Calculated properties

We ran LAK on r2SCAN geometries on a Zn atom (bonded to 5 O; to 4 O without the defect; 2.62 Å from the defect) at interstitial H (charge -1; as a hydroxyl; nearest metals Ga at 2.6 Å, Zn at 2.6 Å, Zn at 2.8 Å, In at 2.9 Å and In at 3.1 Å) in amorphous InGaZnO4 (remark: such values missed their lab check; a learned potential made the glass; metals trap two of the electrons, and in HSE06 such forms are almost never as stable as charge +1) and found that its quadrupole coupling C_Q of ⁶⁷Zn is 17.3 MHz.